Computed values

C22H24Se4 (P-1, #2); HSE06+D3(BJ); formation energy: -0.01 eV atom⁻¹
In2NAs (R3m, #160); vdW-DF-cx; mean density of states in a window of roughly ±0.2 eV centred on E_F: 0.199 states/eV per atom
SnCuNi2 (Pmmn, #59); HSE06; mean density of states in a window of roughly ±0.2 eV centred on E_F: 0.318 states/eV per atom
Mn5Co6Si (Immm), +4.5% biaxial strain in the (001) plane; SOGGA11; mean density of states in a window of roughly ±0.4 eV centred on E_F: 0.801 states/eV per atom; spin polarization near E_F: 62.88 %; maximum local spin moment: 2.790 μB